[DFT (PBEsol)] magnesium zinc mercury telluride (MgZnHg₂Te₄) in I4̄2m: K_0 = 42 GPa